First-principles data

crystal & symmetry & system & method & remark & LTC at 300 K with a 20 nm boundary MFP [W/mK] & LTC at 300 K with a 100 nm boundary MFP [W/mK] & LTC at 300 K with a 1000 nm boundary MFP [W/mK] \\
\hline
ZnInGaO4 & R3m & Fe on In's site, ordered model, charge +2, 3 unpaired electrons, no free-carrier scattering, 1e20 defects/cm³, averaged over directions & r2SCAN + T-matrix and Boltzmann transport & this method missed its lab check on dopants that give free carriers; the defect's scattering is probably a little low; leaves out scattering by the defect's spin or reorientation; the change in the bonds probably reaches beyond the atoms calculated; the real, disordered material conducts heat much less well & 4.87 & 8.13 & 13.7 \\